Task: estimate the WC result for Ag1 Ni1 Ru6 [#10] (remark: doubtful: it includes the strain energy of another functional's geometry).
Answer: enthalpy of formation 0.2 eV/atom

Q: What does hybrid DFT (HSE06) give for CaFe2C2 [I4/mmm] (remark: doubtful: it includes the strain energy of another functional's geometry)?
A: The enthalpy of formation is 0.5 eV/atom.

Q: What does r2SCAN+rVV10 give for C2 O4 Si1 [#15]?
A: The enthalpy of formation is -1.2 eV/atom.

Q: What does SevenNet-l3i5 (machine-learned potential) give for Mo4Mn5CrCo2 [C2/m]?
A: The enthalpy of formation is 0.0 eV/atom.

Q: What does DFT (r2SCAN) give for Al3 Co8 Fe4 Si1 [#221]?
A: The enthalpy of formation is -0.4 eV/atom.

Task: estimate the vdW-DF2 result for B1 Rh6 Sc2 [#225] (remark: doubtful: it includes the strain energy of another functional's geometry).
Answer: enthalpy of formation -0.7 eV/atom

Q: What does RPA@r2SCAN give for Bi2 P2 Ta1 Ti3 [#156]?
A: The enthalpy of formation is -0.7 eV/atom.

Task: estimate the r2SCAN+rVV10 result for PtZn2Ge [P63/mmc] (remark: doubtful: it includes the strain energy of another functional's geometry).
Answer: enthalpy of formation -0.3 eV/atom